According to PET-OMat-S (machine-learned potential), La2Ir3CuGa4 (P-4m2) (remark: without LO-TO splitting) has an ω_max(Γ) of 217 cm-1.

At the SevenNet-0 (machine-learned potential) level, ZnLa2Si (P4/mmm, #123) shows a shear modulus (VRH average) of 15.81 GPa, an isotropic Young's modulus in the Voigt–Reuss–Hill (VRH) scheme of 42.95 GPa, an elastic stiffness coefficient c11 of 72.61 GPa, an elastic stiffness coefficient c12 of 27.96 GPa, an elastic stiffness coefficient c13 of 46.53 GPa and an elastic stiffness coefficient c33 of 72.59 GPa.

At the r2SCAN+D3(BJ) level, C6H6N4O2 (P-1, #2) (biaxially strained by +2% in the (100) plane, cell otherwise fixed) shows a strain energy of 1.135 meV/atom and an average in-plane stress (tensile positive) of 0.937 GPa.

At the DFT-HSE06 level, SnCdSTe (P21/m, #11) (same cell size and shape as PbSnSTe) shows a calculated bandgap energy of 0.59 eV.

At the DFT-HSE06 level, PbInAu4Ag2Mg4 (P2/m, #10) shows a volume of 19.2 Å3/atom.

At the DFT-r2SCAN level, CuNCO (Cm) shows an electron band mass of 1.33 m0.

According to DFT-HSE06, Ti3Se2Te4 (P-6m2, #187) (remark: doubtful) has a calculated bandgap energy of 0.23 eV.

According to DFT-PBEsol, CdMg3CsAs3 (Pmm2, #25) (remark: doubtful) has an average high-frequency dielectric constant of 8.810 and a static refractive index n(0) averaged over directions of 2.968.

At the r2SCAN+rVV10 level, CoCuSe2 (P-4m2, #115) (remark: not the ground state) shows a net magnetization of 0.73 Bohr magnetons per atom.

At the SCAN level, Sc4HgAs4Se (R3m, #160) (remark: doubtful: it includes the strain energy of another functional's geometry) shows an E_f of -0.90 eV per atom.

At the DFT-PBEsol level, Co4Si (I4/m, #87) (spiral magnetic structure, 120° turn angle) (remark: doubtful) shows an E − E(parallel-spin start) of 20.60 meV per Co atom.

According to DFT-r2SCAN, HfCu2MgTe4 (I-42m, #121) has an elastic stiffness coefficient c33 of 66.24 GPa, an elastic stiffness coefficient c44 of 15.26 GPa, a Hill-averaged Poisson ratio of 0.371, an aggregate compressional wave velocity VP of 3.402 km/s, a S-wave velocity of the polycrystalline material of 1.541 km/s and a ΘD (elastic) of 166.8 K.

According to PBEsol+DMFT, MnFe2CoNi (Fmm2) (+1% uniaxial strain along [010]) has a calculated bandgap energy of 0.00 eV.

At the PET-OMat-S (machine-learned potential) level, SmLiSe2 (R-3m, #166) shows an elastic stiffness coefficient c44 of 15.73 GPa, a Hill-averaged Poisson ratio of 0.264, an aggregate compressional wave velocity VP of 3.590 km/s, a S-wave velocity of the polycrystalline material of 2.033 km/s and a ΘD (elastic) of 232.2 K.

According to DFT-PBEsol, Au4Nb3 (I4/mmm, #139) has an E_f of -0.13 eV per atom.

At the MACE-MPA-0 (machine-learned potential) level, Li5AsO5 (C2/m, #12) shows a compression modulus of 95 GPa.